Compound & Symmetry & Case & Method & Remark & Result \\
\hline
ZnCo2Zr & I4/mmm & with the lattice vectors of VCo2Zn & r2SCAN & - & density of states within about 0.2 eV of the Fermi level 0.215 states/eV per atom; mean Fermi velocity 3.996 10⁵ m/s; largest spin moment on one atom 0.000 μB \\
PdHfGe & P63mc & - & MS2 & - & density of states within about 0.2 eV of the Fermi level 0.263 states/eV per atom \\
Cu2LaP2 & I4/mmm & - & MS-B86bl & - & density of states within about 0.2 eV of the Fermi level 0.318 states/eV per atom \\
Al3PtRu2 & Cmmm & external pressure of 3 GPa & SCAN & - & density of states within about 0.2 eV of the Fermi level 0.243 states/eV per atom \\
SnNaS2 & R-3m & - & r2SCAN & - & density of states within about 0.2 eV of the Fermi level 0.534 states/eV per atom; mean Fermi velocity 3.426 10⁵ m/s; Drude plasma energy (mean over directions) 3.066 eV; Drude plasma energy (in the basal plane) 3.461 eV; Drude plasma energy (along c) 2.059 eV; resistivity times mean free path, ρλ (mean over directions) 20.52 10⁻¹⁶ Ω m² \\
ZnNi2V & P4/mmm & - & SCAN & - & density of states within about 0.2 eV of the Fermi level 0.601 states/eV per atom; mean Fermi velocity 3.964 10⁵ m/s \\
NiCo2Si2 & P3m1 & on the lattice of NiCo2Ge2 & OFR2 & - & density of states within about 0.2 eV of the Fermi level 0.843 states/eV per atom \\
In2Ga2N3As & Cm & - & TPSS & - & density of states within about 0.2 eV of the Fermi level 0.113 states/eV per atom \\
Mn5Os & Cmmm & - & vdW-DF & doubtful: the run may have ended in a false, metastable or unconverged electronic or spin state & density of states within about 0.2 eV of the Fermi level 1.550 states/eV per atom; largest spin moment on one atom 0.003 μB \\
Ga4AlN4As & Imm2 & - & PBEsol & - & density of states within about 0.2 eV of the Fermi level 0.101 states/eV per atom \\
Au2AgAl & R-3m & - & HSE06 & - & density of states within about 0.2 eV of the Fermi level 0.180 states/eV per atom; mean Fermi velocity 10.54 10⁵ m/s \\
LaZnSn2 & P4/nmm & on the lattice of YZnSn2 & optB88-vdW+U & - & density of states within about 0.2 eV of the Fermi level 0.402 states/eV per atom \\
Ti2HfRh3 & P4/mmm & - & HSE06 & - & density of states within about 0.2 eV of the Fermi level 0.581 states/eV per atom \\
BiAg3S2Te2 & C2 & - & LDA & - & density of states within about 0.2 eV of the Fermi level 0.620 states/eV per atom \\
B2 AlPd & Pm-3m & - & r2SCAN & - & density of states within about 0.2 eV of the Fermi level 0.299 states/eV per atom; mean Fermi velocity 11.02 10⁵ m/s \\
BiHgOTe & Cmme & external pressure of 1.5 GPa & r2SCAN & - & density of states within about 0.2 eV of the Fermi level 0.608 states/eV per atom \\
BaIr & R-3m & at 8 GPa & AM05 & - & density of states within about 0.2 eV of the Fermi level 0.717 states/eV per atom; mean Fermi velocity 2.787 10⁵ m/s; largest spin moment on one atom 0.000 μB \\
W3V & Immm & - & LAK & - & density of states within about 0.2 eV of the Fermi level 0.365 states/eV per atom; mean Fermi velocity 7.022 10⁵ m/s \\
Hg3SbS4 & P-43m & - & M11-L & - & density of states within about 0.2 eV of the Fermi level 0.712 states/eV per atom \\
Mg2LaBa & P4/mmm & - & HSE06 & - & density of states within about 0.2 eV of the Fermi level 0.882 states/eV per atom; mean Fermi velocity 2.872 10⁵ m/s; shear modulus (Hill average) 14.79 GPa; Young's modulus (Hill average) 36.81 GPa; elastic constant C11 52.24 GPa; elastic constant C12 1.69 GPa \\
Sc2CuSn & P4/mmm & - & PBEsol & - & density of states within about 0.2 eV of the Fermi level 0.834 states/eV per atom; mean Fermi velocity 2.610 10⁵ m/s; shear modulus (Hill average) 31.23 GPa; Young's modulus (Hill average) 83.60 GPa; elastic constant C11 112.0 GPa; elastic constant C12 67.09 GPa \\
MgPd2Zr & Fm-3m & - & MS-B86bl & - & density of states within about 0.2 eV of the Fermi level 0.601 states/eV per atom \\
AlZn2LiLa & Imm2 & with the lattice vectors of LaPdZn2Al & AM05 & - & density of states within about 0.2 eV of the Fermi level 0.880 states/eV per atom \\
RuW2Ta3 & P4/mmm & - & TPSS & - & density of states within about 0.2 eV of the Fermi level 0.516 states/eV per atom \\